When amorphous Al60Si24Ca16 oxynitride with 17% N is calculated with r²SCAN+rVV10 (remark: a learned potential made the glass), the volumetric mass density is 2.968 g cm⁻³, the Young modulus is 129 GPa, the average cation CN is 4.58, the average bond distance is 1.915 angstrom and the energy of formation ΔE<sub>f</sub> is -2.84 eV per atom.
When amorphous AlNbHfO<sub>x</sub> (Al:Nb:Hf = 66:27:7) is calculated with r2SCAN (remark: a learned potential made the glass), the static relative permittivity is 14.3.
We ran r²SCAN with HSE06's shift on amorphous Ta79Si12La9 oxide (remark: a learned potential made the glass) and found that its calculated E<sub>Tauc</sub> is 4.73 eV and its index of refraction (n) for 633 nm light is 2.011.
When amorphous ZnGeAlO<sub>x</sub> (Zn:Ge:Al = 69:20:11) is calculated with r²SCAN with HSE06's shift (remark: a learned potential made the glass), the index of refraction (n) for 633 nm light is 1.905.